{"formula": "RhPdPt2", "sg": "P4/mmm", "xc": "r²SCAN", "atomic volume [Å3/atom]": 14.8}
{"formula": "ordered ScHf2.5Zr2.5", "sg": "C2/m", "xc": "r²SCAN", "atomic volume [Å3/atom]": 23.0}
{"formula": "LaPtBi2", "sg": "P4/nmm", "xc": "r2SCAN+rVV10", "atomic volume [Å3/atom]": 27.1}
{"formula": "Tl2PbHgI6", "sg": "P1", "xc": "r2SCAN+rVV10", "atomic volume [Å3/atom]": 43.1}
{"formula": "Ba5Ga2Sn", "sg": "I4/mcm", "xc": "r²SCAN", "atomic volume [Å3/atom]": 41.4}
{"formula": "BaTe2O6", "sg": "Cmcm", "xc": "r²SCAN", "atomic volume [Å3/atom]": 14.7}
{"formula": "In3TiBr6", "sg": "P21/c", "xc": "r2SCAN+U+rVV10", "atomic volume [Å3/atom]": 31.4}
{"formula": "Y2C2Te", "sg": "C2/c", "xc": "r²SCAN", "atomic volume [Å3/atom]": 20.2}